Computed values

At the DFT-r2SCAN level, Bi diffusing by the vacancy mechanism in ZrN (zirconium(III) nitride) [Fm-3m] (on the N sublattice, in a pair with one N vacancy) shows a Q_Bader(Bi), lowest-energy state of -1.26 e, a m_Bi, lowest-energy state of 0 μ_B, a ground-state relaxation volume of 25.7 Å^3, a shortest Bi–Zr interatomic distance in the most stable configuration of 2.61 angstrom and a shortest Bi–N interatomic distance in the most stable configuration of 3.22 angstrom.
According to DFT-r2SCAN, cleavage through a sheet of Bi on Cu sites in the (111) plane of Cu [Fm-3m] (2.01 Bi per nm² or 1 per 9 primitive cells of the plane, neutral cell, cut between atomic planes 2.06 Å apart, with Bi on the relaxed surface after cleaving) has a Bader charge on Bi of 0.07 e, a nearest Bi–Cu separation of 2.742 angstrom and a height of bismuth relative to the outermost substrate atom of 1.00 angstrom.